First-principles data

compound, symmetry, method, n(589 nm) at 36° from c, RI at 589 nm (vibration direction 37° from b), refractive index along the a axis at 589 nm
C6H15Cl3N3P3, P-1, r2SCAN+rVV10 shifted to the HSE06 gap, 1.77, 1.78, 1.93